Computed values

| crystal | symmetry | case | theory | remark | result |
|---|---|---|---|---|---|
| beta-Ge3N4 | - | Ag on the Ge site (Ag_Ge), 8.33% Ag | HSE06 hybrid DFT | doubtful | computed largest gap near EF 1.338 eV |
| monoclinic KB3H8 | P21/m, monoclinic | Ga on the B site (Ga_B) (4-fold site), 1 in 12 | r2SCAN meta-GGA | - | substitution energy E_sub 0.99 eV |
| scheelite WCaO4 | - | (101) face, 14.2 Å film | WC | - | computed band-gap energy 3.99 eV |
| Cd2Zn3Se2Te3 | Cm | (010) surface, 6.4 Å film | N12-SX | - | computed min. direct gap 2.496 eV |